Simulation summary

* CrMnF6 (R-3), on the lattice of CrNiF6: DFT-r2SCAN average nearest-neighbor distance ⟨d_NN⟩ 1.903 Å, avg. NN distance at the Mn site (6 neighbors) 1.916 Å
* tetragonal As1 B1 Nb1 O1 (P4/nmm, No. 129): SCAN+rVV10 ΔH_f -0.32 eV/atom
* tetragonal Ba2 O5 Zr2 (P4/mmm, No. 123): SevenNet-0 (machine-learned potential) Voigt–Reuss–Hill shear modulus 58.57 GPa, isotropic Young's modulus in the Voigt–Reuss–Hill (VRH) scheme 150.2 GPa, C11 279.2 GPa, C12 85.10 GPa, C13 60.90 GPa, C33 135.1 GPa
* tetragonal P4 S1 Sc5 (I4/mmm, No. 139): r²SCAN+SOC average DOS within approximately ±0.2 eV of the Fermi level 0.189 states/eV per atom
* rhombohedral Bi1 Co2 Mg1 O6 (R3, No. 146): DFT-PBEsol mean atomic volume 10.0 Å³ per atom
* orthorhombic Cu1 O1 (Cmce, No. 64), in the SnO lattice: rev-vdW-DF2 average DOS within approximately ±0.4 eV of the Fermi level 1.021 states/eV per atom, spin polarisation in the vicinity of the Fermi level -32.20 %, largest on-site spin moment 0.511 μ_B [experiment: unstrained Cu1 O1 (C2/c): ordered moment 0.6 μB (for Cu, approximate)]
* orthorhombic Ge1 Rh7 (Pmm2, No. 25): DFT-r2SCAN average DOS within approximately ±0.2 eV of the Fermi level 1.217 states/eV per atom
* rhombohedral C4 V1 W1 Zr2 (R-3m, No. 166): DFT-PBEsol ΔH_f -0.56 eV/atom
* rhombohedral Ga1 In1 Mg1 S4 (R3m, No. 160): RPA@r²SCAN ΔH_f -1.04 eV/atom
* tetragonal Cu2 Fe5 V1 (I4/mmm, No. 139): SevenNet-0 (machine-learned potential) minimum optical phonon frequency ω_min at the Γ point (imaginary modes negative) 96.00 cm^-1
* trigonal Al1 As3 Ga5 Sb3 (P3m1, No. 156): DFT-r2SCAN mass density 5.149 g/cm³, average nearest-neighbor distance ⟨d_NN⟩ 2.525 Å, cell parameter a 4.187 Å, c 20.51 Å, avg. NN distance at the Sb site (4 neighbors) 2.618 Å
* Na2K2ZnBi2 (R-3m): DFT-PBEsol C11 23.48 GPa, C12 7.57 GPa, C13 7.57 GPa, C33 33.44 GPa, C44 -4.06 GPa
* orthorhombic C2 N2 Se3 (Pnma, No. 62): MS-PBEl conduction-band effective mass 0.74 mₑ
* Au2CuAgIn4Te8 (Amm2), +3% biaxial strain in the (001) plane, other dimensions held: DFT-r2SCAN E(ε) − E(0) 16.76 meV per atom, ⟨σ_∥⟩ (tension positive) 2.610 GPa
* InGaAl8As4P6 (Pm), -0.75% biaxial strain in the (001) plane: PET-OMAD-S (machine-learned potential) mean atomic volume 21.6 Å³ per atom
* CdSiO3 (P21/c), +2% uniaxial strain along [010]: DFT-PBEsol (remark: doubtful) hole effective mass m_h* harmonically averaged over directions 2.975 mₑ
* HfFe5 (F-43m): DFT-HSE06 total magnetic moment per atom 2.03 μB per atom
* rhombohedral Ba2 O6 S1 Zn1 (R-3m, No. 166): DFT-HSE06 mean atomic volume 12.4 Å³ per atom
* tetragonal Ge5 Sr2 Zn3 (P-4m2, No. 115): WC (remark: doubtful) average DOS within approximately ±0.2 eV of the Fermi level 0.344 states/eV per atom
* Au7Cu (I4/mmm): rev-vdW-DF2 theoretical VBM–CBM gap 0.00 eV
* cubic Sb1 Se2 (Pa-3, No. 205): HSE06+D3(BJ) average DOS within approximately ±0.4 eV of the Fermi level 0.680 states/eV per atom
* Ba2SrPbTe4 (P2/m): DFT-PBEsol incompressibility 36 GPa
* tetragonal Ag1 Au1 Cu2 (P4/mmm, No. 123): DFT-HSE06 theoretical VBM–CBM gap 0.00 eV
* triclinic C52H62Si2 (P-1, No. 2), at 1.5 gigapascals: r²SCAN+D3(BJ) (remark: without LO-TO splitting) top zone-centre optical mode 3256 cm^-1
* tetragonal Mn1 Rb1 S2 (I-4m2, No. 119), in the RbMnSe2 lattice: SCAN total magnetic moment per atom 1.00 μB per atom
* monoclinic Hf2 Rh3 Ru1 Zr2 (Pm, No. 6), ordered Amm2 structure with 20% unlike-atom pairs: DFT-HSE06 theoretical VBM–CBM gap 0.00 eV
* KCo2S2 (I4/mmm): MS-PBEl total magnetic moment per atom 0.93 μB per atom
* Ga2AlAs3 (I-4m2), -2.4% biaxial strain in the (001) plane: GFN1-xTB (tight binding) E(ε) − E(0) 7.304 meV per atom, ⟨σ_∥⟩ (tension positive) -2.179 GPa
* monoclinic Au1 Rb1 Se2 Te1 (C2/c, No. 15): DFT-r2SCAN minimum optical phonon frequency ω_min at the Γ point (imaginary modes negative) 19.34 cm^-1
* CuPdNi2Al2 (Amm2): DFT-HSE06 average DOS within approximately ±0.2 eV of the Fermi level 0.310 states/eV per atom
* orthorhombic ordered Ge0.4Si0.6 (Imma, No. 74), +2% biaxial strain parallel to (010): DFT-HSE06 theoretical direct gap E_g,dir 0.977 eV
* trigonal Ga1 Hf2 Ni4 Zn1 (P-3m1, No. 164), uniaxial strain ε = -0.8% along [1-100]: DFT-PBEsol average DOS within approximately ±0.2 eV of the Fermi level 0.634 states/eV per atom, E(ε) − E(0) 0.497 meV per atom, applied uniaxial stress (σ > 0 for tension) -1.350 GPa